{"compound": "ZrTiTa2Nb4Ge4", "space_group": "#107", "method": "PBEsol", "formation energy per atom [eV atom⁻¹]": -0.5}
{"compound": "La2Al2SeS3", "space_group": "#6", "method": "r2SCAN", "formation energy per atom [eV atom⁻¹]": -1.6}
{"compound": "Sc2Al2AsS3", "space_group": "#44", "method": "r²SCAN+rVV10", "formation energy per atom [eV atom⁻¹]": -1.3}
{"compound": "Sc3Sb2", "space_group": "#166", "method": "MACE-MPA-0 (machine-learned potential)", "formation energy per atom [eV atom⁻¹]": -0.6}
{"compound": "Mo2Al2C", "space_group": "#194", "method": "PBEsol", "formation energy per atom [eV atom⁻¹]": -0.2}
{"compound": "NbTiGeSi3", "space_group": "#5", "method": "PET-OMat-S (machine-learned potential)", "formation energy per atom [eV atom⁻¹]": -0.5}
{"compound": "Ir2Si", "space_group": "P-62m", "method": "PBEsol", "formation energy per atom [eV atom⁻¹]": -0.3}
{"compound": "Rb2SICl3Br2", "space_group": "#42", "method": "LDA", "formation energy per atom [eV atom⁻¹]": -1.2}
{"compound": "In2GaBAs4", "space_group": "#25", "method": "r²SCAN+D4", "formation energy per atom [eV atom⁻¹]": -0.1}
{"compound": "Y3Zr", "space_group": "#25", "method": "r2SCAN", "formation energy per atom [eV atom⁻¹]": 0.1}
{"compound": "Ba2Cd2Au4ZnHg", "space_group": "C222", "method": "PET-MAD-S 1.6 (machine-learned potential)", "formation energy per atom [eV atom⁻¹]": -0.6}
{"compound": "Ca2Ni3Au", "space_group": "R-3m", "method": "r²SCAN+rVV10", "formation energy per atom [eV atom⁻¹]": -0.3}
{"compound": "bismuthinite (bismuth trisulfide)", "space_group": "#62", "experimental value": "formation enthalpy = -0.297 eV/atom (bismuthinite)", "method": "rVV10", "formation energy per atom [eV atom⁻¹]": -0.5}
{"compound": "Cd3HgZn2Te3Se3", "space_group": "Cm", "method": "r2SCAN", "formation energy per atom [eV atom⁻¹]": -0.6}
{"compound": "WPdNi4", "space_group": "#216", "method": "RPA@PBEsol", "remark": "doubtful: it includes the strain energy of another functional's geometry", "formation energy per atom [eV atom⁻¹]": 0.0}
{"compound": "Al3BP4", "space_group": "#160", "method": "r2SCAN", "formation energy per atom [eV atom⁻¹]": -0.5}